Simulation summary

- MgSrBa2 [P4/mmm], indium dopant on a magnesium site, 1 in 8: optPBE-vdW (remark: doubtful: it includes the strain energy of another functional's geometry) substitution energy E_sub -0.89 eV
- InCd2AgS4 [Cm]: hybrid DFT (HSE06) computed largest energy gap near the Fermi level 1.267 eV, computed HOMO-LUMO energy gap ΔEHL 1.267 eV
- CuIrMg4 [P4/mmm], neutral magnesium on the copper site, 24-atom cell, from the pure elements: DFT (r2SCAN) ΔEf 0.62 eV
- rock-salt potassium bromide(001) slab [Fm-3m], 9.8 Å film: WC computed band gap 4.46 eV; vs measured: bulk KBr (NaCl structure, Fm-3m): band gap 7.5 eV (approximate value)